{"compound": "C8HfSi7", "space_group": "Pm, No. 6", "method": "GFN1-xTB (tight binding)", "remark": "doubtful", "hole mass (harmonic mean over directions) [m_e]": 4.383}
{"compound": "NaTl-type LiZn", "method": "PET-OMAD-S (machine-learned potential)", "remark": "without LO-TO splitting", "highest zone-center phonon [cm-1]": 411}